Computed values

DFT (PBEsol) gives the (110) surface of Ba4PtAg2 (C2/m) (9.0 Å film) a surface energy of 0.58 J/m2.